Calculated properties

Q: What does r²SCAN+rVV10 give for In₄(P₂S₆)₃ (P2₁/c, #14)?
A: The MFP below which phonons contribute 50% of κ_lat at 300 K (r²SCAN, BTE) is 57.6 nm, the average lattice thermal conductivity κL at 300 K without isotope scattering (Boltzmann transport equation, r2SCAN) is 2.07 W/(m·K) and the four-phonon scattering rate of heat-carrying phonons normalized to their total rate at 300 K (Boltzmann equation, r2SCAN functional) is 7.4 %.

Q: What does r2SCAN meta-GGA give for Hg₂ZnSe₃ (Cc, #9)?
A: The MFP below which phonons contribute 50% of κ_lat at 300 K (r²SCAN, BTE) is 20.9 nm and the four-phonon scattering rate of heat-carrying phonons normalized to their total rate at 300 K (Boltzmann equation, r2SCAN functional) is 32.6 %.

Task: estimate the r²SCAN+rVV10 result for AgCuZnSnTe₄ (I4̄, #82).
Answer: MFP below which phonons contribute 50% of κ_lat at 300 K (r²SCAN, BTE) 103.8 nm and four-phonon scattering rate of heat-carrying phonons normalized to their total rate at 300 K (Boltzmann equation, r2SCAN functional) 21.0 %

Task: estimate the r2SCAN meta-GGA result for breathing pyrochlore LiInCr₄S₈.
Answer: MFP below which phonons contribute 50% of κ_lat at 300 K (r²SCAN, BTE) 151.4 nm, four-phonon scattering rate of heat-carrying phonons normalized to their total rate at 300 K (Boltzmann equation, r2SCAN functional) 4.1 % and lattice thermal conductivity enhancement on isotopic purification at 300 K (r2SCAN) 1.1 %

Task: estimate the r2SCAN meta-GGA result for Ca₂Mn₃O₈ (C2/m, #12).
Answer: MFP below which phonons contribute 50% of κ_lat at 300 K (r²SCAN, BTE) 61.0 nm and four-phonon scattering rate of heat-carrying phonons normalized to their total rate at 300 K (Boltzmann equation, r2SCAN functional) 2.5 %

Q: What does r²SCAN+rVV10 give for In2SbAs (I-42d)?
A: The MFP below which phonons contribute 50% of κ_lat at 300 K (r²SCAN, BTE) is 422.4 nm and the four-phonon scattering rate of heat-carrying phonons normalized to their total rate at 300 K (Boltzmann equation, r2SCAN functional) is 18.5 %.

Task: estimate the r2SCAN meta-GGA result for Ba₃Ga₃N₅ (C2/c, #15).
Answer: MFP below which phonons contribute 50% of κ_lat at 300 K (r²SCAN, BTE) 14.7 nm and four-phonon scattering rate of heat-carrying phonons normalized to their total rate at 300 K (Boltzmann equation, r2SCAN functional) 7.6 %

Q: What does r²SCAN+rVV10 give for Sc₂SiSe (Cmcm, #63)?
A: The MFP below which phonons contribute 50% of κ_lat at 300 K (r²SCAN, BTE) is 30.5 nm and the four-phonon scattering rate of heat-carrying phonons normalized to their total rate at 300 K (Boltzmann equation, r2SCAN functional) is 8.4 %.

Q: What does r2SCAN meta-GGA give for Sm₂TlTe (Cmcm, #63)?
A: The MFP below which phonons contribute 50% of κ_lat at 300 K (r²SCAN, BTE) is 30.9 nm and the four-phonon scattering rate of heat-carrying phonons normalized to their total rate at 300 K (Boltzmann equation, r2SCAN functional) is 12.0 %.

Q: What does r2SCAN meta-GGA give for NiPtF₆ (R3̄, #148)?
A: The MFP below which phonons contribute 50% of κ_lat at 300 K (r²SCAN, BTE) is 38.6 nm and the four-phonon scattering rate of heat-carrying phonons normalized to their total rate at 300 K (Boltzmann equation, r2SCAN functional) is 7.0 %.

Q: What does r²SCAN+rVV10 give for 1T-palladium diselenide?
A: The MFP below which phonons contribute 50% of κ_lat at 300 K (r²SCAN, BTE) is 35.3 nm and the four-phonon scattering rate of heat-carrying phonons normalized to their total rate at 300 K (Boltzmann equation, r2SCAN functional) is 6.3 %.

Q: What does r2SCAN meta-GGA give for In₂BiP (I4̄2d, #122)?
A: The MFP below which phonons contribute 50% of κ_lat at 300 K (r²SCAN, BTE) is 150.7 nm, the four-phonon scattering rate of heat-carrying phonons normalized to their total rate at 300 K (Boltzmann equation, r2SCAN functional) is 20.3 % and the lattice thermal conductivity enhancement on isotopic purification at 300 K (r2SCAN) is 0.07 %.

Q: What does r²SCAN+rVV10 give for InAsSe (Pnma, #62)?
A: The MFP below which phonons contribute 50% of κ_lat at 300 K (r²SCAN, BTE) is 48.1 nm and the four-phonon scattering rate of heat-carrying phonons normalized to their total rate at 300 K (Boltzmann equation, r2SCAN functional) is 10.2 %.

Task: estimate the r2SCAN meta-GGA result for Y₃GaSe₂ (Immm, #71).
Answer: MFP below which phonons contribute 50% of κ_lat at 300 K (r²SCAN, BTE) 42.9 nm and four-phonon scattering rate of heat-carrying phonons normalized to their total rate at 300 K (Boltzmann equation, r2SCAN functional) 13.5 %

Q: What does r2SCAN meta-GGA give for LiVF₄ (P2₁/c, #14)?
A: The MFP below which phonons contribute 50% of κ_lat at 300 K (r²SCAN, BTE) is 7.8 nm and the four-phonon scattering rate of heat-carrying phonons normalized to their total rate at 300 K (Boltzmann equation, r2SCAN functional) is 11.7 %.

Q: What does r2SCAN meta-GGA give for In₂Ti₆Si₂O(PO₄)₁₂ (R3̄, #148)?
A: The MFP below which phonons contribute 50% of κ_lat at 300 K (r²SCAN, BTE) is 8.8 nm and the four-phonon scattering rate of heat-carrying phonons normalized to their total rate at 300 K (Boltzmann equation, r2SCAN functional) is 29.6 %.

Task: estimate the r²SCAN+rVV10 result for ilmenite-type TiSnO₃.
Answer: MFP below which phonons contribute 50% of κ_lat at 300 K (r²SCAN, BTE) 151.7 nm, average lattice thermal conductivity κL at 300 K without isotope scattering (Boltzmann transport equation, r2SCAN) 10.76 W/(m·K), four-phonon scattering rate of heat-carrying phonons normalized to their total rate at 300 K (Boltzmann equation, r2SCAN functional) 5.9 % and ΔκL/κL from natural to isotopically pure composition (r2SCAN+vdW, 300 K) 1.2 %

Q: What does r2SCAN meta-GGA give for bismuth zinc oxyborate (Bi₂ZnB₂O₇) (Pba2, #32)?
A: The MFP below which phonons contribute 50% of κ_lat at 300 K (r²SCAN, BTE) is 25.8 nm and the four-phonon scattering rate of heat-carrying phonons normalized to their total rate at 300 K (Boltzmann equation, r2SCAN functional) is 15.5 %.

Q: What does r²SCAN+rVV10 give for Ga4Se3 (Pnnm)?
A: The MFP below which phonons contribute 50% of κ_lat at 300 K (r²SCAN, BTE) is 22.9 nm, the average lattice thermal conductivity κL at 300 K without isotope scattering (Boltzmann transport equation, r2SCAN) is 1.33 W/(m·K) and the four-phonon scattering rate of heat-carrying phonons normalized to their total rate at 300 K (Boltzmann equation, r2SCAN functional) is 15.0 %.

Task: estimate the r2SCAN meta-GGA result for ZrTe₄ (P4/mcc, #124).
Answer: MFP below which phonons contribute 50% of κ_lat at 300 K (r²SCAN, BTE) 52.1 nm, four-phonon scattering rate of heat-carrying phonons normalized to their total rate at 300 K (Boltzmann equation, r2SCAN functional) 3.0 % and fraction of bulk lattice thermal conductivity retained at a grain size of 50 nm at 300 K (r2SCAN) 48.9 %

Q: What does r²SCAN+rVV10 give for ZrTeS (P3m1, #156)?
A: The MFP below which phonons contribute 50% of κ_lat at 300 K (r²SCAN, BTE) is 43.0 nm and the four-phonon scattering rate of heat-carrying phonons normalized to their total rate at 300 K (Boltzmann equation, r2SCAN functional) is 5.8 %.

Task: estimate the r²SCAN+rVV10 result for CrAsS₃ (P1̄, #2).
Answer: MFP below which phonons contribute 50% of κ_lat at 300 K (r²SCAN, BTE) 37.6 nm and four-phonon scattering rate of heat-carrying phonons normalized to their total rate at 300 K (Boltzmann equation, r2SCAN functional) 4.2 %

Task: estimate the r2SCAN meta-GGA result for Na₂InTi(PO₄)₃ (Cc, #9).
Answer: MFP below which phonons contribute 50% of κ_lat at 300 K (r²SCAN, BTE) 10.0 nm, average lattice thermal conductivity κL at 300 K without isotope scattering (Boltzmann transport equation, r2SCAN) 1.11 W/(m·K) and four-phonon scattering rate of heat-carrying phonons normalized to their total rate at 300 K (Boltzmann equation, r2SCAN functional) 29.1 %

Task: estimate the r2SCAN meta-GGA result for Cu₆ZnFe₂Ge₃S₁₂ (I4̄, #82).
Answer: MFP below which phonons contribute 50% of κ_lat at 300 K (r²SCAN, BTE) 140.7 nm and four-phonon scattering rate of heat-carrying phonons normalized to their total rate at 300 K (Boltzmann equation, r2SCAN functional) 13.0 %